Relaxed structures from a DFT study of P on Si's site next to interstitial O in Si3N4 (P63/m)

They can include metastable forms, forms that only their symmetry keeps from distorting, and reference structures, such as a clean host or a free molecule. Many lattices were held, and may come from another functional. Learned potentials proposed many of the starting structures, and made any amorphous part.

A supercell with the defect (48 N, 1 O, 1 P and 35 Si atoms, net moment 1 μB), relaxed in r2SCAN:
85
Lattice="3.8027 -6.5865 -5.8122 3.8027 6.5865 -5.8122 7.6055 0 5.8122" pbc="T T T"
O 7.647 0.034 -10.898
N 9.841 -0.159 -9.523
N 6.205 -2.008 -9.449
N 6.571 2.207 -9.431
Si 9.995 -1.162 -8.085
Si 5.394 -1.524 -7.997
Si 7.382 2.682 -7.974
N 9.997 -0.229 -6.611
Si 9.821 1.5 -6.552
Si 7.824 -2.66 -6.545
N 6.239 -1.961 -6.544
Si 5.187 1.13 -6.539
N 6.588 2.149 -6.535
N 5.269 -4.413 -5.086
Si 3.592 -3.924 -5.078
N 8.628 -2.163 -5.094
N 11.416 -2.198 -5.12
Si 5.392 -1.542 -5.08
Si 13.008 -1.497 -5.093
Si 10.043 -1.15 -5.117
N 5.207 0.185 -5.086
N 12.689 0.21 -5.087
N 8.981 1.868 -5.093
Si 7.417 2.625 -5.089
N 4.833 4.335 -5.09
N 7.688 4.322 -5.082
P 5.176 5.963 -5.087
N 3.794 -2.195 -5.047
Si 6.022 -4.971 -3.632
N 7.63 -4.381 -3.625
N 10.398 -4.4 -3.633
Si 7.828 -2.657 -3.63
N 6.235 -1.96 -3.616
N 2.371 -0.225 -3.572
N 10.01 -0.227 -3.635
Si 5.184 1.133 -3.638
Si 12.783 1.156 -3.638
Si 9.824 1.491 -3.637
N 6.589 2.145 -3.641
N 3.791 2.159 -3.647
N 11.402 2.198 -3.619
Si 3.973 3.857 -3.628
N 7.597 4.398 -2.305
N 5.185 -4.562 -2.174
Si 11.188 -3.899 -2.173
N 8.632 -2.176 -2.176
N 11.41 -2.191 -2.166
Si 5.403 -1.512 -2.159
Si 10.031 -1.159 -2.173
N 5.196 0.207 -2.172
N 12.82 0.2 -2.188
N 8.979 1.955 -2.185
Si 7.399 2.666 -2.205
N 4.81 4.39 -2.211
Si 9.197 5.075 -2.195
N 3.793 -2.175 -2.065
Si 2.385 -1.158 -2.092
Si 8.977 -5.427 -0.719
N 7.599 -4.386 -0.734
N 10.373 -4.387 -0.724
Si 7.827 -2.675 -0.721
N 6.261 -1.939 -0.724
N 9.992 -0.222 -0.707
Si 5.202 1.162 -0.726
Si 9.8 1.494 -0.724
Si 2.218 1.611 -0.727
N 3.825 2.203 -0.745
N 6.596 2.193 -0.741
N 11.399 2.158 -0.718
Si 11.578 3.856 -0.741
N 9.999 4.576 -0.743
N 2.235 -0.161 -0.65
N 8.627 -2.183 0.739
Si 5.423 -1.501 0.729
N 5.238 0.222 0.725
N 8.97 1.942 0.73
Si 7.402 2.678 0.72
Si 10.022 -1.161 0.762
Si 7.821 -2.68 2.187
N 6.258 -1.942 2.185
Si 5.202 1.161 2.178
Si 9.796 1.499 2.189
N 5.202 0.211 3.631
N 8.983 2.01 3.63
N 8.617 -2.203 3.66

A supercell with the defect (48 N, 1 O, 1 P and 35 Si atoms, net moment 1 μB), relaxed in HSE06:
85
Lattice="3.8027 -6.5865 -5.8122 3.8027 6.5865 -5.8122 7.6055 0 5.8122" pbc="T T T"
O 7.649 0.041 -10.898
N 9.837 -0.157 -9.523
N 6.205 -2.007 -9.449
N 6.569 2.207 -9.431
Si 9.996 -1.161 -8.085
Si 5.394 -1.525 -7.997
Si 7.38 2.685 -7.975
N 9.998 -0.228 -6.612
Si 9.822 1.501 -6.553
Si 7.824 -2.661 -6.544
N 6.238 -1.964 -6.545
Si 5.185 1.129 -6.537
N 6.587 2.149 -6.535
N 5.269 -4.411 -5.087
Si 3.589 -3.927 -5.079
N 8.628 -2.163 -5.093
N 11.417 -2.197 -5.121
Si 5.39 -1.547 -5.081
Si 13.009 -1.497 -5.094
Si 10.044 -1.149 -5.118
N 5.206 0.182 -5.085
N 12.689 0.21 -5.087
N 8.983 1.868 -5.093
Si 7.418 2.618 -5.089
N 4.829 4.342 -5.089
N 7.692 4.319 -5.082
P 5.174 5.969 -5.086
N 3.792 -2.197 -5.047
Si 6.02 -4.969 -3.631
N 7.629 -4.382 -3.625
N 10.398 -4.399 -3.635
Si 7.829 -2.658 -3.63
N 6.234 -1.963 -3.616
N 2.37 -0.225 -3.573
N 10.009 -0.227 -3.635
Si 5.183 1.132 -3.637
Si 12.783 1.155 -3.637
Si 9.825 1.492 -3.636
N 6.588 2.146 -3.642
N 3.792 2.159 -3.646
N 11.402 2.197 -3.617
Si 3.973 3.858 -3.627
N 7.595 4.399 -2.31
N 5.184 -4.561 -2.173
Si 11.187 -3.898 -2.175
N 8.633 -2.176 -2.176
N 11.409 -2.19 -2.166
Si 5.401 -1.515 -2.16
Si 10.032 -1.158 -2.173
N 5.197 0.205 -2.171
N 12.819 0.199 -2.186
N 8.979 1.957 -2.184
Si 7.398 2.669 -2.206
N 4.809 4.391 -2.209
Si 9.195 5.073 -2.196
N 3.792 -2.174 -2.061
Si 2.385 -1.157 -2.092
Si 8.976 -5.429 -0.72
N 7.599 -4.386 -0.734
N 10.371 -4.387 -0.727
Si 7.828 -2.676 -0.722
N 6.261 -1.943 -0.726
N 9.991 -0.221 -0.708
Si 5.203 1.162 -0.726
Si 9.8 1.496 -0.723
Si 2.218 1.612 -0.727
N 3.826 2.203 -0.745
N 6.596 2.193 -0.742
N 11.399 2.159 -0.716
Si 11.578 3.857 -0.74
N 10 4.578 -0.744
N 2.231 -0.159 -0.649
N 8.626 -2.182 0.739
Si 5.43 -1.501 0.728
N 5.24 0.221 0.726
N 8.971 1.944 0.731
Si 7.402 2.68 0.719
Si 10.023 -1.161 0.761
Si 7.823 -2.681 2.188
N 6.258 -1.945 2.185
Si 5.201 1.161 2.178
Si 9.796 1.501 2.189
N 5.201 0.21 3.631
N 8.983 2.011 3.63
N 8.617 -2.202 3.661

A supercell with the defect (48 N, 1 O, 1 P and 35 Si atoms, net moment 1 μB), relaxed in PBEsol:
85
Lattice="3.8027 -6.5865 -5.8122 3.8027 6.5865 -5.8122 7.6055 0 5.8122" pbc="T T T"
O 7.631 0.041 -10.897
N 9.847 -0.145 -9.524
N 6.218 -2.021 -9.449
N 6.558 2.201 -9.429
Si 10.006 -1.146 -8.088
Si 5.405 -1.54 -7.997
Si 7.366 2.681 -7.972
N 10.002 -0.214 -6.613
Si 7.845 -2.665 -6.546
N 6.253 -1.974 -6.544
Si 5.181 1.114 -6.536
Si 9.814 1.519 -6.55
N 6.574 2.146 -6.532
N 5.268 -4.401 -5.087
Si 3.58 -3.936 -5.077
N 8.648 -2.162 -5.094
N 11.424 -2.195 -5.126
Si 5.401 -1.567 -5.08
Si 13.024 -1.506 -5.094
Si 10.058 -1.134 -5.119
N 5.202 0.163 -5.086
N 12.678 0.198 -5.088
N 8.969 1.886 -5.093
Si 7.4 2.653 -5.088
N 4.855 4.336 -5.091
N 7.657 4.347 -5.078
P 5.179 5.975 -5.087
N 3.796 -2.205 -5.041
Si 6.02 -4.957 -3.63
N 7.635 -4.383 -3.624
N 10.388 -4.4 -3.634
Si 7.849 -2.661 -3.63
N 6.248 -1.974 -3.614
N 2.38 -0.214 -3.571
N 10.015 -0.213 -3.636
Si 5.178 1.116 -3.64
Si 12.773 1.144 -3.636
Si 9.816 1.508 -3.639
N 6.574 2.143 -3.642
N 3.795 2.155 -3.65
N 11.402 2.198 -3.618
Si 3.994 3.853 -3.629
N 7.599 4.398 -2.311
N 5.178 -4.548 -2.174
Si 11.176 -3.897 -2.174
N 8.649 -2.172 -2.174
N 11.413 -2.191 -2.164
Si 5.414 -1.53 -2.157
Si 10.043 -1.145 -2.173
N 5.194 0.191 -2.171
N 12.818 0.185 -2.188
N 8.972 1.965 -2.184
Si 7.384 2.666 -2.208
N 4.829 4.391 -2.211
Si 9.208 5.06 -2.197
N 3.795 -2.176 -2.059
Si 2.395 -1.144 -2.09
Si 8.967 -5.439 -0.721
N 7.599 -4.384 -0.734
N 10.36 -4.392 -0.726
Si 7.842 -2.675 -0.72
N 6.269 -1.953 -0.719
N 10.001 -0.211 -0.706
Si 5.199 1.147 -0.725
Si 9.797 1.508 -0.723
Si 2.218 1.623 -0.729
N 3.831 2.201 -0.748
N 6.586 2.193 -0.742
N 11.402 2.156 -0.716
Si 11.598 3.853 -0.74
N 10.012 4.564 -0.744
N 2.242 -0.149 -0.649
N 8.644 -2.18 0.739
Si 5.407 -1.522 0.729
N 5.242 0.209 0.725
N 8.963 1.949 0.73
Si 7.391 2.682 0.719
Si 10.037 -1.151 0.763
Si 7.837 -2.68 2.186
N 6.266 -1.955 2.182
Si 5.198 1.147 2.176
Si 9.794 1.512 2.187
N 5.197 0.197 3.63
N 8.978 2.021 3.629
N 8.634 -2.201 3.659

A supercell with the defect (48 N, 1 O, 1 P and 35 Si atoms, net moment 1 μB), relaxed in RPBE:
85
Lattice="3.8027 -6.5865 -5.8122 3.8027 6.5865 -5.8122 7.6055 0 5.8122" pbc="T T T"
O 7.631 0.035 -10.898
N 6.215 -2.021 -9.45
N 9.856 -0.148 -9.523
N 6.558 2.204 -9.43
Si 10.005 -1.149 -8.086
Si 5.404 -1.537 -7.997
Si 7.368 2.681 -7.973
N 9.997 -0.216 -6.613
Si 9.812 1.514 -6.551
Si 7.842 -2.661 -6.546
N 6.253 -1.967 -6.545
Si 5.184 1.115 -6.538
N 6.579 2.144 -6.534
N 5.269 -4.397 -5.087
Si 3.581 -3.93 -5.078
N 8.642 -2.158 -5.094
N 11.42 -2.197 -5.125
Si 5.401 -1.562 -5.08
Si 13.019 -1.506 -5.094
Si 10.054 -1.136 -5.119
N 5.208 0.167 -5.086
N 12.672 0.199 -5.088
N 8.967 1.879 -5.093
Si 7.402 2.647 -5.088
N 4.861 4.325 -5.091
N 7.659 4.345 -5.08
P 5.182 5.971 -5.087
N 3.795 -2.2 -5.042
Si 6.022 -4.96 -3.63
N 7.636 -4.382 -3.624
N 10.392 -4.404 -3.633
Si 7.846 -2.658 -3.63
N 6.248 -1.968 -3.614
N 2.374 -0.216 -3.571
N 10.01 -0.215 -3.635
Si 5.181 1.118 -3.639
Si 12.773 1.147 -3.637
Si 9.815 1.505 -3.638
N 6.579 2.141 -3.642
N 3.794 2.154 -3.649
N 11.4 2.2 -3.617
Si 3.991 3.852 -3.63
N 7.598 4.397 -2.31
N 5.177 -4.554 -2.176
Si 11.177 -3.898 -2.173
N 8.644 -2.169 -2.174
N 11.412 -2.19 -2.165
Si 5.413 -1.526 -2.158
Si 10.04 -1.146 -2.173
N 5.197 0.193 -2.171
N 12.823 0.188 -2.19
N 8.97 1.961 -2.184
Si 7.386 2.665 -2.207
N 4.824 4.394 -2.212
Si 9.207 5.063 -2.196
N 3.795 -2.176 -2.06
Si 2.394 -1.145 -2.092
Si 8.967 -5.437 -0.72
N 7.597 -4.384 -0.734
N 10.36 -4.39 -0.725
Si 7.84 -2.674 -0.72
N 6.269 -1.947 -0.72
N 9.995 -0.212 -0.706
Si 5.2 1.148 -0.724
Si 9.796 1.505 -0.724
Si 2.219 1.621 -0.728
N 3.832 2.203 -0.748
N 6.589 2.189 -0.741
N 11.402 2.154 -0.717
Si 11.595 3.852 -0.74
N 10.009 4.564 -0.743
N 2.251 -0.151 -0.65
N 8.639 -2.177 0.739
Si 5.412 -1.518 0.729
N 5.242 0.21 0.726
N 8.962 1.943 0.73
Si 7.392 2.679 0.72
Si 10.032 -1.15 0.762
Si 7.834 -2.678 2.186
N 6.266 -1.948 2.183
Si 5.2 1.147 2.177
Si 9.792 1.509 2.188
N 5.202 0.199 3.632
N 8.976 2.015 3.631
N 8.629 -2.197 3.66
